r²SCAN predicts that an O atom (bonded to 1 Ga and 2 Zn at 1.83 to 1.97 Å) in amorphous InGaZnO4 of low density (4.75 g/cm³) (defect-free, quenched sample 3) (remark: such values missed their lab check; a learned potential made the glass) has a quadrupole coupling C_Q of ¹⁷O of 5.29 MHz and a field-gradient asymmetry η of 0.25.